First-principles data

With r2SCAN meta-GGA, we obtain for nitrogen solute at the Σ11[1-10](113) symmetrical tilt grain boundary in face-centered cubic gold (preferred segregation site, areal solute density 1/0.71 nm⁻²) a nearest Au neighbour distance from the N solute of 2.11 angstrom, a QTAIM charge of the N solute of -0.81 e and a Voronoi polyhedral volume of the N solute atom of 12.7 Å^3.